AM05 predicts that Pd3Pt3Cu2 (Immm) (remark: doubtful: it includes the strain energy of another functional's geometry) has an energy of mixing from Pt3Cu and Pd3Cu in the P4/mmm structure of -17.17 meV/atom.

AM05 gives PdPt5Cu2 (I4/mmm) (remark: doubtful: it includes the strain energy of another functional's geometry) an energy of mixing from Pt3Cu and Pd3Cu in the P4/mmm structure of -14.10 meV/atom.